First-principles data

| Crystal | Case | Method | Remark | Result |
|---|---|---|---|---|
| water-induced Sn–O bond scission in aqueous Sn(OH)3-OSn(OH)3 (a molecular model of SnO2) | microsolvated by 4 additional waters, hydrolysis in pure water | ωB97M-V/SMD//B3LYP-D4 | this method missed its lab check; the change with temperature is unreliable; the metal has fewer neighbors than in many solids, so may react far more easily than its film; the metal may hold too few waters; ωB97M-V's barriers on metals are below measured ones; forms with a further bridge, which can be much lower, were left out | maximum Gibbs energy rise from the reactants or any minimum to a later transition state at 80 °C 44.6 kJ/mol; log10 k (Eyring, per bond, k in s⁻¹, 80 °C, pure water) 6.3; maximum Gibbs energy rise from the reactants or any minimum to a later transition state at 160 °C 45.8 kJ/mol; log10 k (Eyring, per bond, k in s⁻¹, 160 °C, pure water) 7.4 |
| AlBrI(ads) on Al3Ta(110) with Al termination | - | rev-vdW-DF2 | - | shortest Al–Ta bond length between adsorbate and surface 2.61 Å; shortest Al(adsorbate)–Al(surface) bond length 2.92 Å; shortest Br–Al bond length between adsorbate and surface 2.79 Å; shortest I–Al bond length between adsorbate and surface 3.04 Å; d_Al–Br of the adsorbed species 2.40 Å; d_Al–I of the adsorbed species 2.61 Å |
| InGaZnO4 in the amorphous phase | Ga atom (bonded to 4 O; 3.57 Å from the defect) at interstitial H (charge -1; as a hydroxyl; nearest metals In at 2.6 Å, Zn at 2.6 Å, Ga at 2.7 Å, Ga at 2.8 Å and In at 3.0 Å) | LAK on r²SCAN geometries | such values missed their lab check; a learned potential made the glass; metals trap two of the electrons, and in HSE06 such forms are almost never as stable as charge +1; includes a lasting rearrangement of the glass | ⁷¹Ga quadrupolar coupling constant C_Q -13.4 MHz |
| amorphous Ga-Zn-O with Ga:Zn = 2:1 | O atom (bonded to 2 Ga and 2 Zn at 1.91 to 2.07 Å), defect-free, melt-quenched sample 2 | r²SCAN with semicore states | such values missed their lab check; a learned potential made the glass; the sign means little, as η is near 1 | C_Q(¹⁷O) 2.59 MHz |